First-principles data

Nb4B2SnS (space group P-6m2, hexagonal)
functional: MACE-MPA-0 (machine-learned potential)
C44: 106.7 GPa
Poisson's ratio from the Hill-averaged bulk and shear moduli: 0.241
longitudinal wave speed cL in a polycrystal: 5.969 km/s
transverse sound velocity vt of the polycrystalline aggregate: 3.487 km/s
θD from the mean sound velocity: 466.1 K

CaNi2PdZn2 (space group P-3m1, trigonal)
functional: GGA-PBEsol
bulk modulus B: 87 GPa

Be3Zn3S5Se (space group P3m1, trigonal), -1% biaxial strain in the (0001) plane
functional: r2SCAN meta-GGA
lowest zone-center optical phonon frequency (negative if imaginary): 47.55 cm^-1
direction-averaged optical dielectric constant: 5.350
long-wavelength refractive index n∞ averaged over polarisation directions: 2.313
refractive index difference ne − no: 0.046

ordered Cd0.2Mg0.8O (space group I-4m2, tetragonal), +6.75% shear strain between [001] and [100]
functional: GGA-PBEsol
strain energy: 10.57 meV/atom
τ: 3.985 GPa